DFT results

Task: estimate the PBEsol result for titanium on the indium site in ordered Sc₀.₅In₀.₅N (space group R3̄m, no. 166) (under +1.6% of biaxial strain in the (0001) plane ({111} on the underlying cubic axes), 7.69% Ti).
Answer: lattice parameter a 3.300 Å, c-axis length 15.35 Å, mean dopant-site bond length (CN = 6) 2.210 Å and ΔV_atom/V_atom -0.425 %

Q: What does r2SCAN give for MnPd₂ (space group Pnma, no. 62)?
A: The lattice parameter a is 5.463 Å, the b is 4.028 Å and the c-axis length is 8.115 Å.

Task: estimate the PBE+D3(BJ) result for Sb2STe2 (space group R3m).
Answer: lattice parameter a 4.144 Å, c-axis length 28.68 Å, density 6.198 g/cm3, average nearest-neighbor distance 2.899 Å and average spacing between adjacent layers 9.560 Å

Q: What does PBEsol give for Ta substituting for Nb in δ′-NbN (space group P63/mmc) (12.5% Ta)?
A: The lattice parameter a is 2.957 Å, the c-axis length is 5.518 Å, the mean dopant-site bond length (CN = 6) is 2.182 Å and the ΔV_atom/V_atom is -0.001 %.

Q: What does PBE give for Na3Ag2F5 (space group Immm)?
A: The lattice parameter a is 3.377 Å, the b is 4.851 Å, the c-axis length is 17.43 Å, the density is 4.415 g/cm3, the average nearest-neighbor distance is 2.375 Å and the average nearest-neighbor distance around Na (CN = 6) is 2.398 Å.

Task: estimate the PBE result for rhombohedral potassium niobate.
Answer: lattice parameter a 5.735 Å, c-axis length 7.059 Å, density 4.459 g/cm3, average nearest-neighbor distance 2.071 Å and average nearest-neighbor distance around K (CN = 12) 2.875 Å
In the lab, KNbO3 (Amm2) shows a density of 4630 kg/m³, or 4.63 g/cm³ (single crystal).

Task: estimate the PBE result for indium on the zinc site (site 2 of 2) in ordered Hg₀.₅Zn₀.₅Se (space group P3m1, no. 156) (1 in 8).
Answer: lattice parameter a 4.270 Å, c-axis length 14.09 Å, mean dopant-site bond length (CN = 4) 2.695 Å and ΔV_atom/V_atom 2.483 %

Q: What does PBE give for antimony on the tin site in CZTS (space group I4̄, no. 82) (1 in 4)?
A: The lattice parameter a is 5.487 Å, the c-axis length is 10.95 Å, the mean dopant-site bond length (CN = 4) is 2.567 Å and the ΔV_atom/V_atom is 0.747 %.

Q: What does LDA give for TaMoN₂ (space group P3̄m1, no. 164)?
A: The lattice parameter a is 2.849 Å, the c-axis length is 5.694 Å, the density is 12.65 g/cm3, the average nearest-neighbor distance is 2.171 Å and the min. internuclear distance is 2.167 Å.

Task: estimate the PBE result for Si4Ge3C (space group P-43m).
Answer: lattice parameter a 5.284 Å

Q: What does PBE+D3(BJ) give for silicon on the phosphorus site (3-fold site) in GaB₃N₂P₂ (space group Cm, no. 8) (1 in 8)?
A: The lattice parameter a is 11.39 Å, the b is 3.016 Å, the c-axis length is 5.355 Å, the mean dopant-site bond length (CN = 3) is 1.932 Å and the ΔV_atom/V_atom is 0.284 %.

Task: estimate the PBEsol result for ordered Ga₀.₈In₀.₂As (space group I4̄, no. 82).
Answer: lattice parameter a 9.111 Å, c-axis length 5.769 Å, density 5.328 g/cm3, average nearest-neighbor distance 2.481 Å and average nearest-neighbor distance around In (CN = 4) 2.615 Å